First-principles data

At the linear response in r2SCAN level, ScZr7 in P-6m2 (spin-orbit: if heavy) shows an electron-phonon coupling λ of 0.39.

According to linear response in r2SCAN, Ca2AgGa3 in Cm has an electron-phonon coupling λ of 0.43.

According to linear response in r2SCAN, Ti2AlB2 in Cmmm has an electron-phonon coupling λ of 0.24.

At the linear response in PBEsol level, NbRhSi in Pnma shows an electron-phonon coupling λ of 0.137.

At the linear response in r2SCAN level, SrCu5P2 in Immm shows an electron-phonon coupling λ of 0.35.

According to linear response in r2SCAN, BaTh3As4 in R-3m has an electron-phonon coupling λ of 0.29.

At the linear response in r2SCAN level, Nb4GaC3 in P63/mmc shows an electron-phonon coupling λ of 0.41.

According to linear response in r2SCAN, ScHf2Sn in Cmcm has an electron-phonon coupling λ of 0.34.